DFT results

scandium dioxide (space group #12), p-type carriers
functional: r2SCAN + spin-orbit coupling
Seebeck coefficient α for a doping density of 1e+18/cm³ at 600 K: 805 μV/K
Seebeck coefficient α for a doping density of 1e+19/cm³ at 600 K: 606 μV/K
Seebeck coefficient α for a doping density of 1e+20/cm³ at 600 K: 408 μV/K
Seebeck coefficient α for a doping density of 1e+21/cm³ at 600 K: 216 μV/K